With r²SCAN, we obtain for W-site Si at the commensurate tetragonal WSi$_2$(110)/TiN(111) heterointerface, Ti-terminated on the TiN side (one antisite in an interface area of 0.71 nm², surface-cell ratio 4:9, relative rotation 0.2°, mismatch accommodated in TiN (1.2%, 0.4%)) (remark: not checked against measurements; an idealized interface, with no sites tried inside the TiN; the conductor would break within itself first) a free-surface segregation energy from a substitutional site in bulk WSi2 (negative if bound) (antisite atom on the TiN fracture surface) of -4.82 eV.